First-principles data

Formula	Case	Method	Remark	Result
Ga₂O₃ with an amorphous structure	O atom (bonded to 3 Ga at 1.80 to 1.99 Å), undefected host, quenched structure no. 5	LAK on r²SCAN geometries	such values missed their lab check; a learned potential made the glass	¹⁷O quadrupolar coupling constant C_Q 3.06 MHz
gallium zinc oxide (amorphous, 5 Ga per 1 Zn)	O atom (bonded to 3 Ga; 2.89 Å from the defect) (the higher in coupling of 2 such) at interstitial H (charge -1; as a hydroxyl; nearest metals Ga at 2.3 Å, Zn at 2.4 Å, Ga at 2.6 Å, Ga at 3.1 Å and Zn at 3.2 Å)	r2SCAN	such values missed their lab check; a learned potential made the glass; metals trap two of the electrons	¹⁷O quadrupolar coupling constant C_Q 5.65 MHz; η (EFG) 0.62
gallium zinc oxide (amorphous, 1 Ga per 5 Zn)	O atom (bonded to 4 Zn; 3.16 Å from the defect) at an O vacancy holding two H (charge +2; as one H on metal and a hydroxyl; the missing O was bonded to 1 Ga and 3 Zn; nearest metals Ga at 1.8 Å, Zn at 1.9 Å, Zn at 2.5 Å, Ga at 3.2 Å and Zn at 3.2 Å)	r2SCAN	such values missed their lab check; a learned potential made the glass	¹⁷O quadrupolar coupling constant C_Q 1.94 MHz; η (EFG) 0.73
indium zinc oxide (amorphous, 1 In per 1 Zn)	O atom (bonded to 3 In; 3.16 Å from the defect) at interstitial H (charge -1; as a hydroxyl; nearest metals Zn at 2.5 Å, Zn at 2.5 Å, In at 2.6 Å, In at 2.9 Å and In at 3.1 Å)	r2SCAN	such values missed their lab check; a learned potential made the glass; it may ionize in a larger cell; metals trap two of the electrons, and in HSE06 such forms are almost never as stable as charge +1; includes a lasting rearrangement of the glass	¹⁷O quadrupolar coupling constant C_Q 4.60 MHz; η (EFG) 0.55
amorphous 3:1:2 indium-gallium-zinc oxide	O atom (bonded to 1 In, 1 Ga and 2 Zn; 3.94 Å from the defect) at interstitial H (charge -1; as H on metal; nearest metals Ga at 1.7 Å, In at 1.9 Å, In at 2.3 Å, Zn at 3.2 Å and Ga at 3.5 Å)	LAK on r²SCAN geometries	such values missed their lab check; a learned potential made the glass; usually not the lowest form at this charge	¹⁷O quadrupolar coupling constant C_Q -2.32 MHz
amorphous 5:1:3 indium-gallium-zinc oxide	O atom (bonded to 2 In and 2 Zn; 3.18 Å from the defect) at an O vacancy (charge +2; the missing O was bonded to 2 In and 2 Zn; nearest metals Zn at 2.4 Å, In at 2.6 Å, Zn at 2.6 Å, In at 2.7 Å and In at 3.3 Å)	r2SCAN	such values missed their lab check; a learned potential made the glass; includes a lasting rearrangement of the glass	¹⁷O quadrupolar coupling constant C_Q -2.25 MHz; η (EFG) 0.64
indium gallium oxide (amorphous, 1 In per 2 Ga)	O atom (bonded to 3 In at 2.05 to 2.09 Å), undefected host, quenched structure no. 4	r²SCAN with semicore states	such values missed their lab check; a learned potential made the glass	¹⁷O quadrupolar coupling constant C_Q 4.26 MHz
amorphous In-Ga oxide (In:Ga = 3:1)	O atom (bonded to 4 In; 3.89 Å from the defect) at an O vacancy (charge +2; the missing O was bonded to 3 In and 1 Ga; nearest metals In at 2.2 Å, Ga at 2.2 Å, In at 2.3 Å, In at 2.5 Å and In at 3.3 Å)	LAK on r²SCAN geometries	such values missed their lab check; a learned potential made the glass; the structure isn't a minimum in HSE06	¹⁷O quadrupolar coupling constant C_Q -1.66 MHz
amorphous 1:1:2 indium-gallium-zinc oxide	O atom (bonded to 1 In, 1 Ga and 1 Zn; to 1 In, 1 Ga and 2 Zn without the defect; 3.27 Å from the defect) at an O vacancy holding one H (charge +1; as H on metal; the missing O was bonded to 1 In, 1 Ga and 2 Zn; nearest metals Ga at 1.8 Å, Zn at 2.2 Å, In at 2.5 Å, Zn at 2.9 Å and Ga at 3.2 Å)	LAK on r²SCAN geometries	such values missed their lab check; a learned potential made the glass	¹⁷O quadrupolar coupling constant C_Q 5.00 MHz
amorphous InGaZnO4	O atom (bonded to 1 In, 1 Ga and 2 Zn; 2.63 Å from the defect) at an O vacancy with one H 3.5 Å away (charge -1; as H on metal; the missing O was bonded to 3 In and 1 Zn; the metals nearest to the vacant site are Zn at 1.5 Å, Zn at 1.7 Å, Zn at 1.8 Å, Zn at 2.4 Å and Zn at 3.2 Å)	LAK on r²SCAN geometries	such values missed their lab check; a learned potential made the glass; metals trap two of the electrons, and in HSE06 such forms are almost never as stable as charge +1; includes a lasting rearrangement of the glass	¹⁷O quadrupolar coupling constant C_Q -3.64 MHz
amorphous 2:3:1 indium-gallium-zinc oxide	O atom (bonded to 3 Ga; 3.91 Å from the defect) at an O vacancy holding one H (charge -1; as H on metal; the missing O was bonded to 1 In, 2 Ga and 1 Zn; nearest metals In at 1.6 Å, Ga at 2.0 Å, Ga at 2.1 Å, Zn at 2.7 Å and Ga at 3.5 Å)	HSE06 on r²SCAN geometries	such values missed their lab check; a learned potential made the glass; it may ionize in a larger cell; metals trap two of the electrons, and in HSE06 such forms are almost never as stable as charge +1	¹⁷O quadrupolar coupling constant C_Q 5.51 MHz
gallium zinc oxide (amorphous, 1 Ga per 2 Zn)	O atom (bonded to 1 Ga and 3 Zn at 1.90 to 2.12 Å), undefected host, quenched structure no. 6	r²SCAN with semicore states	such values missed their lab check; a learned potential made the glass; the sign means little, as η is near 1	¹⁷O quadrupolar coupling constant C_Q -2.77 MHz
indium zinc oxide (amorphous, 1 In per 2 Zn)	O atom (bonded to 3 In and 2 Zn at 1.95 to 2.48 Å), undefected host, quenched structure no. 7	LAK on r²SCAN geometries	such values missed their lab check; a learned potential made the glass	¹⁷O quadrupolar coupling constant C_Q 2.06 MHz
amorphous In-Zn oxide (In:Zn = 1:3)	O atom (bonded to 1 In and 3 Zn; to 1 In and 4 Zn without the defect; 1.76 Å from the defect) at interstitial H (charge -1; as a hydroxyl; nearest metals Zn at 2.3 Å, Zn at 2.4 Å, Zn at 2.5 Å, Zn at 2.5 Å and Zn at 2.5 Å)	HSE06 on r²SCAN geometries	such values missed their lab check; a learned potential made the glass; it may ionize in a larger cell; metals trap two of the electrons, and in HSE06 such forms are almost never as stable as charge +1	¹⁷O quadrupolar coupling constant C_Q 3.35 MHz
indium zinc oxide (amorphous, 1 In per 5 Zn)	O atom (bonded to 4 Zn; 3.37 Å from the defect) at an O vacancy (charge 0; the missing O was bonded to 1 In and 3 Zn; nearest metals Zn at 1.7 Å, Zn at 1.9 Å, Zn at 2.0 Å, In at 2.6 Å and Zn at 3.1 Å)	LAK on r²SCAN geometries	such values missed their lab check; a learned potential made the glass; it may ionize in a larger cell	¹⁷O quadrupolar coupling constant C_Q -2.63 MHz
indium gallium oxide (amorphous, 1 In per 5 Ga)	O atom (bonded to 3 Ga; 2.61 Å from the defect) at interstitial H (charge +1; as a hydroxyl; nearest metals Ga at 2.3 Å, In at 2.6 Å, Ga at 2.7 Å, In at 2.9 Å and In at 2.9 Å)	LAK on r²SCAN geometries	such values missed their lab check; a learned potential made the glass	¹⁷O quadrupolar coupling constant C_Q 6.36 MHz
amorphous 3:2:1 indium-gallium-zinc oxide	O atom (bonded to 2 In and 1 Ga; 3.98 Å from the defect) at interstitial H (charge +1; as a hydroxyl; nearest metals Zn at 2.4 Å, In at 2.5 Å, Zn at 2.5 Å, Ga at 2.6 Å and Zn at 2.7 Å)	r2SCAN	such values missed their lab check; a learned potential made the glass	¹⁷O quadrupolar coupling constant C_Q 5.66 MHz; η (EFG) 0.06
amorphous In-Ga-Zn oxide (In:Ga:Zn = 5:1:6)	O atom (bonded to 4 Zn at 1.91 to 2.00 Å), defect-free, quenched sample 7	LAK on r²SCAN geometries	such values missed their lab check; a learned potential made the glass	¹⁷O quadrupolar coupling constant C_Q -2.00 MHz
amorphous 1:4:1 indium-gallium-zinc oxide	O atom (bonded to 3 Ga; 2.78 Å from the defect) at an O vacancy (charge 0; the missing O was bonded to 3 Ga; nearest metals Ga at 1.5 Å, Ga at 1.6 Å, Ga at 2.6 Å, Ga at 3.5 Å and Zn at 3.5 Å)	r2SCAN	such values missed their lab check; a learned potential made the glass	¹⁷O quadrupolar coupling constant C_Q 5.98 MHz; η (EFG) 0.27
amorphous 1:3:2 indium-gallium-zinc oxide	O atom (bonded to 2 Ga and 2 Zn; 2.84 Å from the defect) at an O vacancy holding two H (charge 0; as two H on metals; the missing O was bonded to 2 Ga and 2 Zn; nearest metals Zn at 1.9 Å, Ga at 2.0 Å, Ga at 2.1 Å, Zn at 2.4 Å and Zn at 3.4 Å)	r2SCAN	such values missed their lab check; a learned potential made the glass; the sign means little, as η is near 1	¹⁷O quadrupolar coupling constant C_Q -2.29 MHz; η (EFG) 0.96
amorphous In-Ga-Zn oxide (In:Ga:Zn = 3:1:1)	O atom (bonded to 2 Ga and 1 Zn; 2.77 Å from the defect) at an O vacancy holding two H (charge 0; as two H on metals; the missing O was bonded to 4 In; nearest metals In at 2.1 Å, In at 2.2 Å, In at 2.4 Å, In at 2.6 Å and In at 3.8 Å)	r2SCAN	such values missed their lab check; a learned potential made the glass; the structure isn't a minimum in HSE06	¹⁷O quadrupolar coupling constant C_Q 3.94 MHz; η (EFG) 0.56
indium gallium oxide (amorphous, 2 In per 1 Ga)	O atom (bonded to 3 In and 1 Ga at 1.95 to 2.39 Å), undefected host, quenched structure no. 4	r²SCAN with semicore states	such values missed their lab check; a learned potential made the glass	¹⁷O quadrupolar coupling constant C_Q 2.98 MHz
amorphous Ga-Zn oxide (Ga:Zn = 1:1)	O atom (bonded to 1 Ga and 2 Zn; 3.26 Å from the defect) at an O vacancy with one H 3.9 Å away (charge -1; as H on metal; the missing O was bonded to 3 Ga; the metals nearest to the vacant site are Ga at 1.3 Å, Ga at 1.5 Å, Zn at 1.8 Å, Zn at 3.2 Å and Zn at 3.3 Å)	LAK on r²SCAN geometries	such values missed their lab check; a learned potential made the glass; metals trap two of the electrons	¹⁷O quadrupolar coupling constant C_Q 5.23 MHz
indium gallium oxide (amorphous, 1 In per 1 Ga)	O atom (bonded to 2 In and 1 Ga; 3.55 Å from the defect) at an O vacancy (charge +2; the missing O was bonded to 1 In and 3 Ga; nearest metals Ga at 2.2 Å, Ga at 2.3 Å, Ga at 2.3 Å, In at 2.7 Å and Ga at 3.0 Å)	LAK on r²SCAN geometries	such values missed their lab check; a learned potential made the glass	¹⁷O quadrupolar coupling constant C_Q 5.01 MHz